First-principles data

Formula & System & Theory & Remark & Result \\
\hline
N on O's site near the interface of amorphous HfO2 on amorphous InGaZn4O7 & 0.7 Å into the amorphous HfO2 from interface 2, at a site bonded to 3 Hf & HISS & one site in one model; not converged with the cell's size; the same calculation in HSE06 missed its lab check & effective correlation energy U (negative for negative-U behavior), charge state 0 0.14 eV \\
Si vacancy near the 4H-SiC/nitrided SiO$_{2}$ interface, polar faces & 0.6 Å into the 4H-SiC from interface 1, the Si face, (0001), of 4H-SiC against nitrided SiO2, at a site bonded to 3 C + 1 N & HISS & one site in one model; the same calculation in HSE06 missed its lab check & effective correlation energy U (negative for negative-U behavior), charge state -3 0.63 eV \\